Simulation summary

In2RhLa8 (C2/m, monoclinic) by r²SCAN → unscreened plasma energy of free electrons 2.32 eV, least unscreened plasma energy over polarisations 1.83 eV, lowest plasmon 11.12 eV, plasmonic quality −ε1/ε2 at 633 nm 0.21, sunlight absorbed by an opaque piece 38 %, daylight through a 10 nm film 20 %
C7H9NO (P21/c, monoclinic) by r2SCAN+rVV10 → electron mass (at 17° from the normal to the bc plane) 2.0 m_e, electron mass (at 17° from c) 2.9 m_e, electron mass (along b) 4.2 m_e
Ag4CuPd (C2/m, monoclinic) by r²SCAN → electrons per atom (filled shells, Pd 4d) 9.6, band centre from the Fermi level (filled shells, Pd 4d) -2.29 eV, electrons per atom (filled shells, Cu 3d) 9.8, band centre from the Fermi level (filled shells, Cu 3d) -2.32 eV, electrons per atom (filled shells, Ag 4d) 9.9, band centre from the Fermi level (filled shells, Ag 4d) -4.79 eV
Ga4FeMgO8 (Cm, monoclinic) by r2SCAN+U → largest spin moment within a sphere 3.43 μB